Computed values

NiPdCoMn (Pmmm); LDA; total magnetic moment per atom: 1.39 μ_B/atom